With HSE06 hybrid DFT, we obtain for BaSrP2Se6 (P21) a calculated min. direct gap of 3.20 eV.
With HSE06 hybrid DFT, we obtain for BiO6SbTi (#149) a calculated min. direct gap of 3.09 eV.
With HSE06 hybrid DFT, we obtain for BiLaO6Ra2 (#12) a calculated min. direct gap of 3.72 eV.
Calculations on KSi (I-43m) with HSE06 hybrid DFT yield a calculated min. direct gap of 1.74 eV.
Calculations on BaCs2S2 (#72) with HSE06 hybrid DFT yield a calculated min. direct gap of 3.14 eV.
Calculations on I6PdTe2 (#2) with HSE06 hybrid DFT yield a calculated min. direct gap of 1.90 eV.
Calculations on Al2KNaS4 (#97) with HSEsol yield a calculated min. direct gap of 4.46 eV, a ρ_calc of 2.42 g/cm^3 and a formation energy with respect to competing phases of 55 meV atom⁻¹.
With HSE06 hybrid DFT, we obtain for CsAl(SO4)2 (aluminum cesium sulfate) (#147) a calculated min. direct gap of 7.95 eV.
With r2SCANh, we obtain for CaP2Zn2 (#164) a calculated min. direct gap of 1.96 eV, a ρ_calc of 4.06 g/cm^3 and a formation energy with respect to competing phases of -109 meV atom⁻¹.
With r2SCAN+U, we obtain for FeTiO3 (P42/nmc) a calculated min. direct gap of 1.25 eV.
Calculations on BeSiN2 (beryllium silicon nitride) (#8) with HSE06 hybrid DFT yield a calculated min. direct gap of 5.49 eV and a ρ_calc of 3.27 g/cm^3. Experiment gives BeSiN2 (wurtzite, P63mc) a density of 3.24 g/cm³ (calculated from lattice parameters, X-ray).
Calculations on Rb2CuCoF6 (Cmmm) with r2SCAN+U yield a calculated min. direct gap of 1.16 eV.
Calculations on CuGaBr4 (I-4) with HSE06 hybrid DFT yield a calculated min. direct gap of 3.38 eV.
Calculations on Ca2O6SbY (#14) with GGA-PBE yield a calculated min. direct gap of 4.02 eV.
With r2SCAN+rVV10, we obtain for SrSe2O5 (strontium diselenite) (#2) a calculated min. direct gap of 3.76 eV.
Calculations on Ba7Gd2O10 (#166) with HSE06 hybrid DFT yield a calculated min. direct gap of 3.38 eV and a ρ_calc of 6.55 g/cm^3.
Calculations on RhSbSe (#198) with HSE06 hybrid DFT yield a calculated min. direct gap of 1.54 eV.
Calculations on Cu5LuS4 (#10) with HSE06 hybrid DFT yield a calculated min. direct gap of 2.24 eV, a ρ_calc of 6.08 g/cm^3 and a formation energy with respect to competing phases of 21 meV atom⁻¹. Measurements on Cu5LuS4 (hexagonal Cu5RTe4 type) find a density of 5.77 g/cm³ (direct density measurement).
Calculations on LiNi2O4 (#10) with r2SCAN meta-GGA yield a calculated min. direct gap of 0.52 eV.
Calculations on Cl3RbTi (#194) with HSE06 hybrid DFT yield a calculated min. direct gap of 2.56 eV.
With HSE06 hybrid DFT, we obtain for CuTeTl (#62) a calculated min. direct gap of 1.35 eV.
With HSE06 hybrid DFT, we obtain for BeTe (F-43m) a calculated min. direct gap of 4.47 eV, a calculated SOC-corrected band gap of 2.35 eV, a ρ_calc of 5.07 g/cm^3 and a formation energy with respect to competing phases of -500 meV atom⁻¹. In the lab, it shows a smallest direct gap of 4.2 eV, a band gap of 2.8 eV (zinc blende, 300 K, indirect, optical reflection) and a density of 5.09 g/cm³ (zincblende, calculated density).
With HSE06 hybrid DFT, we obtain for AlCuP4Si2 (#121) a calculated min. direct gap of 1.25 eV.
Calculations on spinel Co2S4Zn with HSE06 hybrid DFT yield a calculated min. direct gap of 2.50 eV.
Calculations on CrGe2LiO6 (#146) with r2SCAN meta-GGA yield a calculated min. direct gap of 2.28 eV.
Calculations on B2K2O13S3 (#1) with HSE06 hybrid DFT yield a calculated min. direct gap of 7.61 eV.
Calculations on Ca3As2 (tricalcium diarsenide) (#115) with r2SCAN+rVV10 yield a calculated min. direct gap of 1.12 eV.
Calculations on Fe3Na4O8 (#166) with r2SCAN+U yield a calculated min. direct gap of 0.74 eV.
With r2SCAN+U+rVV10, we obtain for Be2CrF6 (#14) a calculated min. direct gap of 3.40 eV.
Calculations on BaPdF4 (I4/mcm) with HSE06 hybrid DFT yield a calculated min. direct gap of 3.80 eV.
Calculations on BNa3Se3 (#176) with HSE06 hybrid DFT yield a calculated min. direct gap of 3.43 eV.
Calculations on Cl4O4TaTc (#38) with vdW-DF3-opt2 yield a calculated min. direct gap of 1.10 eV.